At the B3PW91 level, V2Co2SiGe in P-4m2, No. 115 (remark: doubtful: it includes the strain energy of another functional's geometry) shows an energy of mixing from VCoGe and VCoSi in the F-43m structure of 1.303 meV/atom.
At the HSE06 level, V4Co4Si3Ge in P-43m, No. 215 shows an energy of mixing from VCoGe and VCoSi in the F-43m structure of 1.119 meV/atom and a hole mass (harmonic mean over directions) of 1.308 m_e.